Calculated properties

1. ScHf$_{2}$Pt$_{9}$ (P4/mmm), point defect Zr$_{Hf}$, 1 in 8: r2SCAN (remark: doubtful) density of states within about 0.4 eV of the Fermi level 0.356 states/eV per atom
2. RhAu$_{2}$Bi$_{4}$ (C2/m): r2SCAN+SOC density of states within about 0.4 eV of the Fermi level 0.440 states/eV per atom
3. TiPt$_{4}$Se$_{10}$ (P$\bar{3}$m1), point defect Al$_{Pt}$ (site 1 of 2), 1 in 12: r2SCAN+D3(BJ)-ATM density of states within about 0.4 eV of the Fermi level 0.226 states/eV per atom
4. Nb$_{2}$RhCo$_{2}$ (P4/mbm), point defect Ag$_{Rh}$, 1 in 6: r2SCAN density of states within about 0.4 eV of the Fermi level 0.707 states/eV per atom
5. Ti$_{8}$PdSi$_{2}$Sb$_{4}$ (C2): r2SCAN+D3(BJ)-ATM density of states within about 0.4 eV of the Fermi level 0.824 states/eV per atom
6. A15 Ta$_{3}$Au (Pm$\bar{3}$n), point defect Y$_{Au}$, 1 in 8: r2SCAN density of states within about 0.4 eV of the Fermi level 1.011 states/eV per atom
7. americium oxybromide, point defect Y$_{Am}$ in a sheet, 25% Y: r2SCAN (remark: doubtful) density of states within about 0.4 eV of the Fermi level 0.627 states/eV per atom, spin polarisation near the Fermi level 100 %
8. Si$_{3}$CSn$_{2}$ (Cm), neutral point defect V$_{C}$, 36-atom cell: PBEsol density of states within about 0.4 eV of the Fermi level 0.180 states/eV per atom
9. niobium monocarbide (P$\bar{6}$m2): HSE12 density of states within about 0.4 eV of the Fermi level 0.569 states/eV per atom
10. Hf$_{4}$SnAsN$_{2}$ (P$\bar{6}$m2): r2SCAN (remark: doubtful) density of states within about 0.4 eV of the Fermi level 0.359 states/eV per atom
11. WC-type molybdenum monocarbide, point defect Rh$_{Mo}$, 1 in 18: r2SCAN+SOC density of states within about 0.4 eV of the Fermi level 0.232 states/eV per atom
12. Li$_{5}$Cu (Amm2): TASK density of states within about 0.4 eV of the Fermi level 0.351 states/eV per atom
13. InVSe$_{2}$ (P$\bar{6}$m2), point defect Cd$_{In}$, 1 in 9: r2SCAN density of states within about 0.4 eV of the Fermi level 0.548 states/eV per atom
14. Ti$_{4}$C$_{3}$O (Cmmm): r2SCAN density of states within about 0.4 eV of the Fermi level 0.310 states/eV per atom
15. La$_{2}$Au$_{3}$AgAl$_{4}$ (P$\bar{4}$m2), neutral point defect Au$_{Al}$ (site 2 of 3), 30-atom cell: PBEsol density of states within about 0.4 eV of the Fermi level 0.585 states/eV per atom
16. Mo$_{5}$Al$_{3}$ (C2/c), point defect Ti$_{Mo}$ (14-fold site), 1 in 20: r2SCAN density of states within about 0.4 eV of the Fermi level 0.542 states/eV per atom
17. Fe$_{7}$B$_{3}$ (P6$_{3}$mc), point defect P$_{B}$, 1 in 12: HSE06 density of states within about 0.4 eV of the Fermi level 0.252 states/eV per atom, spin polarisation near the Fermi level -35.78 %, net spin moment of the cell 68.47 μB, largest spin moment on one atom 2.806 μB
18. MgZrPdIn (F-43m): r2SCAN+rVV10 density of states within about 0.4 eV of the Fermi level 0.386 states/eV per atom
19. Ir$_{2}$Ni$_{5}$Pt$_{7}$Ag$_{2}$ (I$\bar{4}$2m): r2SCAN (remark: doubtful) density of states within about 0.4 eV of the Fermi level 0.994 states/eV per atom, largest spin moment on one atom 0.996 μB, energy of mixing from IrNi6Ag and IrPt6Ag in the P4/mmm structure -37.39 meV/atom
20. dimanganese nitride (P$\bar{3}$1m): PBEsol density of states within about 0.4 eV of the Fermi level 0.944 states/eV per atom, spin polarisation near the Fermi level 6.95 %, largest spin moment on one atom 1.672 μB [expt.: Mn2N (orthorhombic, Pbcn): ordered moment 1.6 μB (for Mn, 120 K)]
21. HfRh$_{4}$Zn$_{2}$Si (P4/mmm), point defect Ge$_{Si}$, 1 in 4: HSE12 density of states within about 0.4 eV of the Fermi level 0.167 states/eV per atom
22. ScAlGe (P4/nmm), neutral point defect V$_{Al}$, 24-atom cell: LDA density of states within about 0.4 eV of the Fermi level 0.546 states/eV per atom
23. cubic Laves phase TiCr$_{2}$: r2SCAN density of states within about 0.4 eV of the Fermi level 0.592 states/eV per atom
24. VSn$_{2}$NbS$_{8}$ (P2/m), point defect Se$_{S}$ (site 2 of 4), 1 in 16: LDA density of states within about 0.4 eV of the Fermi level 0.367 states/eV per atom, spin polarisation near the Fermi level 45.46 %, net spin moment of the cell 3.565 μB, largest spin moment on one atom 1.358 μB
25. Mg$_{13}$Ag$_{2}$ (P$\bar{1}$), point defect In$_{Ag}$, 1 in 6: PBEsol+D3(BJ) density of states within about 0.4 eV of the Fermi level 0.368 states/eV per atom
26. dimanganese boride (I4/mcm), point defect O$_{B}$, 12.5% O: PBEsol+U density of states within about 0.4 eV of the Fermi level 0.981 states/eV per atom
27. Nb$_{4}$N$_{5}$ (I4/m), point defect P$_{N}$ (4-fold site), 5% P: HSE06 density of states within about 0.4 eV of the Fermi level 0.191 states/eV per atom
28. Ca$_{2}$Pd$_{3}$AuSi$_{4}$ (P$\bar{4}$m2): OFR2 density of states within about 0.4 eV of the Fermi level 0.467 states/eV per atom
29. Nb$_{3}$Mo$_{5}$CN$_{7}$ (Pm), neutral point defect V$_{Nb}$ (site 1 of 3), 32-atom cell: HSE06 density of states within about 0.4 eV of the Fermi level 0.240 states/eV per atom
30. Ti3VC2 (P63/mmc), neutral V-on-Ti antisite (6-fold site), 48-atom cell: r2SCAN+rVV10 (remark: doubtful: the cells may differ in a second way, such as a distortion that only some of them made, so their differences needn't come from the stated change) density of states within about 0.4 eV of the Fermi level 0.647 states/eV per atom
31. Mn$_{3}$FeB$_{4}$ (Pm), point defect Cu$_{Fe}$, 1 in 4: r2SCAN density of states within about 0.4 eV of the Fermi level 0.358 states/eV per atom, spin polarisation near the Fermi level -3.72 %, net spin moment of the cell 30.89 μB, largest spin moment on one atom 2.366 μB
32. Hf$_{6}$PtSn (Pm$\bar{3}$), neutral point defect Hf$_{Pt}$, 32-atom cell: HSE06 density of states within about 0.4 eV of the Fermi level 0.818 states/eV per atom